Computed values

With PBEsol, we obtain for Ir2AlGa in P4/mmm (remark: doubtful: the cell and its end members may not have kept one structure) a mixing energy relative to IrGa and IrAl in the Pm-3m structure of 9.470 meV per atom.